1. barium tin phosphide BaSnP₂ in I4̄2d, temperature: 600, bands: hse06, carriers: electrons, doping: 19: AMSET without the carriers' screening of phonons (r2SCAN's bands fitted to HSE06's, with spin-orbit coupling) AMSET-predicted Seebeck coefficient α at 600 K for 10¹⁹ cm⁻³ electron doping -520 μV K⁻¹, (S²σ)_max (n-type, T = 600 K, AMSET) 15.5 μW/(cm K²), AMSET-calculated best-axis power factor (PF) at 600 K, maximized over electron concentration 20.0 μW/(cm K²), AMSET peak σS² along the most favourable axis divided by σS² along the least favourable axis at equal n-type doping and 600 K 3.1, zT_max (n-type, 600 K, assumed κ_lat) 0.71
2. MgHgAs8 in P21, temperature: 600, bands: hse06, carriers: electrons, doping: 19: AMSET without the carriers' screening of phonons (r2SCAN's bands fitted to HSE06's, with spin-orbit coupling) AMSET-predicted Seebeck coefficient α at 600 K for 10¹⁹ cm⁻³ electron doping -274 μV K⁻¹, (S²σ)_max (n-type, T = 600 K, AMSET) 14.9 μW/(cm K²), AMSET-calculated best-axis power factor (PF) at 600 K, maximized over electron concentration 22.4 μW/(cm K²), AMSET peak σS² along the most favourable axis divided by σS² along the least favourable axis at equal n-type doping and 600 K 2.9, zT_max (n-type, 600 K, assumed κ_lat) 0.60
3. Li₆SnGeSb₆Te₁₄ in R3, temperature: 600, bands: hse06, carriers: electrons, doping: 19: AMSET without the carriers' screening of phonons (r2SCAN's bands fitted to HSE06's, with spin-orbit coupling) AMSET-predicted Seebeck coefficient α at 600 K for 10¹⁹ cm⁻³ electron doping -410 μV K⁻¹
4. zinc tin telluride Zn₂Sn₃Te₅ in R3m, temperature: 600, bands: hse06, carriers: electrons, doping: 19: AMSET without the carriers' screening of phonons (r2SCAN's bands fitted to HSE06's, with spin-orbit coupling) AMSET-predicted Seebeck coefficient α at 600 K for 10¹⁹ cm⁻³ electron doping -334 μV K⁻¹, (S²σ)_max (n-type, T = 600 K, AMSET) 20.9 μW/(cm K²), AMSET-calculated best-axis power factor (PF) at 600 K, maximized over electron concentration 24.2 μW/(cm K²), AMSET peak σS² along the most favourable axis divided by σS² along the least favourable axis at equal n-type doping and 600 K 1.7, zT_max (n-type, 600 K, assumed κ_lat) 0.82
5. K-Ba-Bi compound KBaBi in Pnma, temperature: 600, bands: hse06, carriers: electrons, doping: 19: AMSET without the carriers' screening of phonons (r2SCAN's bands fitted to HSE06's, with spin-orbit coupling) AMSET-predicted Seebeck coefficient α at 600 K for 10¹⁹ cm⁻³ electron doping -148 μV K⁻¹, (S²σ)_max (n-type, T = 600 K, AMSET) 2.3 μW/(cm K²), AMSET-calculated best-axis power factor (PF) at 600 K, maximized over electron concentration 3.2 μW/(cm K²), AMSET peak σS² along the most favourable axis divided by σS² along the least favourable axis at equal n-type doping and 600 K 3.5, zT_max (n-type, 600 K, assumed κ_lat) 0.12
6. orthorhombic dicalcium stannide, temperature: 600, bands: hse06, carriers: electrons, doping: 19: AMSET without the carriers' screening of phonons (r2SCAN's bands fitted to HSE06's, with spin-orbit coupling) AMSET-predicted Seebeck coefficient α at 600 K for 10¹⁹ cm⁻³ electron doping -356 μV K⁻¹
7. Sr-Hg-Sn compound Sr₂HgSn in Fm3̄m, temperature: 600, bands: hse06, carriers: electrons, doping: 19: AMSET without the carriers' screening of phonons (r2SCAN's bands fitted to HSE06's, with spin-orbit coupling) AMSET-predicted Seebeck coefficient α at 600 K for 10¹⁹ cm⁻³ electron doping -34 μV K⁻¹, (S²σ)_max (n-type, T = 600 K, AMSET) 174.9 μW/(cm K²), AMSET-calculated best-axis power factor (PF) at 600 K, maximized over electron concentration 174.9 μW/(cm K²), AMSET peak σS² along the most favourable axis divided by σS² along the least favourable axis at equal n-type doping and 600 K 1.0, zT_max (n-type, 600 K, assumed κ_lat) 0.42
8. hafnium tin selenide HfSnSe₃ in Pnma, temperature: 600, bands: hse06, carriers: electrons, doping: 19: AMSET without the carriers' screening of phonons (r2SCAN's bands fitted to HSE06's, with spin-orbit coupling) AMSET-predicted Seebeck coefficient α at 600 K for 10¹⁹ cm⁻³ electron doping -450 μV K⁻¹, (S²σ)_max (n-type, T = 600 K, AMSET) 11.5 μW/(cm K²), AMSET-calculated best-axis power factor (PF) at 600 K, maximized over electron concentration 34.0 μW/(cm K²), AMSET peak σS² along the most favourable axis divided by σS² along the least favourable axis at equal n-type doping and 600 K 257.7, zT_max (n-type, 600 K, assumed κ_lat) 0.52
9. BaCu₂GeTe₄ in P3₁21, temperature: 600, bands: hse06, carriers: electrons, doping: 19: AMSET without the carriers' screening of phonons (r2SCAN's bands fitted to HSE06's, with spin-orbit coupling) AMSET-predicted Seebeck coefficient α at 600 K for 10¹⁹ cm⁻³ electron doping -369 μV K⁻¹, (S²σ)_max (n-type, T = 600 K, AMSET) 11.8 μW/(cm K²), AMSET-calculated best-axis power factor (PF) at 600 K, maximized over electron concentration 14.4 μW/(cm K²), AMSET peak σS² along the most favourable axis divided by σS² along the least favourable axis at equal n-type doping and 600 K 2.2, zT_max (n-type, 600 K, assumed κ_lat) 0.56
10. pyrite-type CdSe₂ in Pa3̄, temperature: 600, bands: hse06, carriers: electrons, doping: 19: AMSET without the carriers' screening of phonons (r2SCAN's bands fitted to HSE06's, with spin-orbit coupling) AMSET-predicted Seebeck coefficient α at 600 K for 10¹⁹ cm⁻³ electron doping -461 μV K⁻¹, (S²σ)_max (n-type, T = 600 K, AMSET) 17.6 μW/(cm K²), AMSET-calculated best-axis power factor (PF) at 600 K, maximized over electron concentration 17.6 μW/(cm K²), AMSET peak σS² along the most favourable axis divided by σS² along the least favourable axis at equal n-type doping and 600 K 1.0, zT_max (n-type, 600 K, assumed κ_lat) 0.69
11. 2H-tungsten ditelluride in P6₃/mmc, temperature: 600, bands: hse06, carriers: electrons, doping: 19: AMSET without the carriers' screening of phonons (r2SCAN's bands fitted to HSE06's, with spin-orbit coupling) AMSET-predicted Seebeck coefficient α at 600 K for 10¹⁹ cm⁻³ electron doping -492 μV K⁻¹, (S²σ)_max (n-type, T = 600 K, AMSET) 140.0 μW/(cm K²), AMSET-calculated best-axis power factor (PF) at 600 K, maximized over electron concentration 178.1 μW/(cm K²), AMSET peak σS² along the most favourable axis divided by σS² along the least favourable axis at equal n-type doping and 600 K 2.8, zT_max (n-type, 600 K, assumed κ_lat) 3.35